Calculated properties

We ran r2SCAN on Ti3Cu2 in P4/nmm and found that its compression modulus is 137 GPa.